Calculated properties

## TiTaCAs (P-3m1, #164)
r²SCAN results
ΔH_f: -0.88 eV/atom

## LaRhBi (Pnma, #62)
r²SCAN results
ΔH_f: -0.86 eV/atom

## C12H8B2I2 (C2/m, #12)
r2SCAN+rVV10 results
ΔH_f: 0.01 eV/atom

## CoVO4 (C2/m)
r2SCAN+U results
ΔH_f: -1.81 eV/atom

## Rb2NaPuO4 (P2/m, #10)
r2SCAN+U results
ΔH_f: -2.33 eV/atom

## InF (indium(I) fluoride) (P6_3/m, #176)
r2SCAN+rVV10 results
ΔH_f: -1.77 eV/atom

## RbBaF6 (Pm-3, #200)
r²SCAN results
ΔH_f: -2.37 eV/atom

## HgUI4 (C2/c, #15)
r2SCAN+rVV10 results
ΔH_f: -0.81 eV/atom

## K2AtBr5 (P-1, #2)
r2SCAN+rVV10 results
ΔH_f: -1.03 eV/atom

## Na2ZnSe2 (Ibam)
r²SCAN results
ΔH_f: -1.11 eV/atom

## YbNi2Si2 (I4/mmm, #139)
r²SCAN results
ΔH_f: -0.77 eV/atom

## La4Zn7Ge6 (C2/m, #12)
r²SCAN results
ΔH_f: -0.56 eV/atom

## Ca6RuSb2 (P-62m, #189)
r2SCAN+rVV10 results
ΔH_f: -0.63 eV/atom

## SrCo2P4 (I4/mmm, #139)
r²SCAN results
ΔH_f: -0.68 eV/atom

## PbAcAgS3 (P2_1/m, #11)
r2SCAN+rVV10 results
ΔH_f: -1.28 eV/atom

## LiMgIn2Br5 (Cmc21)
r2SCAN+rVV10 results
ΔH_f: -1.25 eV/atom